First-principles data

Calculations on a substitutional iron impurity at the scandium site (Fe_Sc) in Al₇N₈Sc in Cm (ordered alloy) with DFT-r2SCAN yield a nearest-neighbour distance d_NN of Fe (neighbour: N), charge +3 of 1.78 Å, a Fe dopant offset from the lattice site at q = +3 of 0.04 Å, a nearest-neighbour distance d_NN of Fe (neighbour: N), charge -1 of 2.01 Å and a Fe dopant offset from the lattice site at q = -1 of 0.07 Å.